First-principles data

Zr₃Tl (space group Pm3̄m)
functional: r2SCAN meta-GGA
root-mean-square Fermi speed ⟨v_F²⟩^(1/2): 4.51 10⁵ m/s

BiAsF₆ (space group R3)
functional: vdW-DF-cx
magnetic moment per atom: 0.0 μB per atom

InTiNbN₄ (space group Ima2)
functional: r2SCAN meta-GGA
electronic part of the relative permittivity (ε_el): 9.69
lowest optical phonon frequency at Γ: 60 cm⁻¹
highest optical phonon frequency for q → 0 including the nonanalytic term: 828 cm⁻¹
average frequency of the IR-active modes: 72 cm⁻¹

OsBe₃ (space group I4/mmm)
functional: r2SCAN meta-GGA
magnetic moment per atom: 0.0 μB per atom